When PbSbO2Br in #63 is calculated with LDA, the V/N is 19 Å³/atom.
We ran WC on Rb2AuCuSe2 in C2/m and found that its V/N is 34 Å³/atom.
We ran SevenNet-0 (machine-learned potential) on Ca2NiP in #38 and found that its V/N is 22 Å³/atom.
We ran PET-MAD-S 1.6+D3(BJ) (machine-learned potential) on MgTiF6 in Fm-3m and found that its V/N is 14 Å³/atom.